Simulation summary

- Cr4Co8Sn3Si [R-3m]: SevenNet-l3i5 (machine-learned potential) (remark: without LO-TO splitting) top zone-centre optical mode 343 cm-1
- Mn4Ni5 [I4/mmm]: MACE-MPA-0 (machine-learned potential) (remark: not the ground state; without LO-TO splitting) top zone-centre optical mode 224 cm-1